DFT results

Compound  Symmetry  System  Theory  Remark  Result
Sc4Ag4Te7Se  R3m  -  PET-OMAD-S (machine-learned potential)  -  C11 84.25 GPa; C12 33.48 GPa; C13 42.01 GPa; C33 90.41 GPa; C44 -25.45 GPa
SnZr3  P63/mmc, No. 194  -  PBEsol  doubtful: the cell is unstable against strain in DFT  C11 39.79 GPa; C12 215.0 GPa; C13 72.87 GPa; C33 196.6 GPa; C44 33.46 GPa
LaAu4Al3  P4/mmm  on the lattice of LaAu4Ga3  HISS  -  C11 150.1 GPa; C12 59.73 GPa; C13 80.79 GPa; C33 180.9 GPa; polycrystalline Poisson's ratio ν (Hill average) 0.353; vL (polycrystal) 3.735 km/s
Ac2SiBr2  P-3m1  -  SevenNet-0+D3(BJ) (machine-learned potential)  -  C11 28.91 GPa; C12 18.47 GPa; C13 29.53 GPa; C33 34.89 GPa; C44 30.43 GPa
Co5Nb4V  P4/mmm, No. 123  -  SevenNet-l3i5 (machine-learned potential)  -  C11 171.2 GPa; C12 175.7 GPa; C13 178.9 GPa; C33 209.1 GPa; C44 38.23 GPa
NaCl3  R-3m  -  PET-OMAD-S (machine-learned potential)  -  C11 14.07 GPa; C12 10.20 GPa; C13 14.51 GPa; C33 55.93 GPa; C44 1.59 GPa
BiInMn2Pd4  R-3m, No. 166  -  MACE-MPA-0 (machine-learned potential)  -  C11 165.7 GPa; C12 94.00 GPa; C13 77.68 GPa; C33 149.1 GPa; C44 18.37 GPa
B2O6Sr3  R-3c, No. 167  -  MACE-MPA-0 (machine-learned potential)  -  C11 164.2 GPa; C12 102.2 GPa; C13 41.16 GPa; C33 76.46 GPa; C44 -39.22 GPa
CCoFe2Lu  P4/mmm, No. 123  -  HSE06  doubtful: the cell is unstable against strain in DFT  C11 257.9 GPa; C12 67.71 GPa; C13 77.99 GPa; C33 225.7 GPa; C44 -149.6 GPa
CoNi2Sn  F-43m, No. 216  -  SevenNet-0 (machine-learned potential)  -  C11 133.3 GPa; C12 162.6 GPa; C44 57.86 GPa
Cu2Se  Pn-3m, No. 224  -  SOGGA11  -  C11 30.97 GPa; C12 34.68 GPa; C44 -7.91 GPa
AgNbO4Rb2  I-42m, No. 121  -  r2SCAN  -  C11 44.96 GPa; C12 41.47 GPa; C13 36.15 GPa; C33 94.98 GPa; C44 -8.09 GPa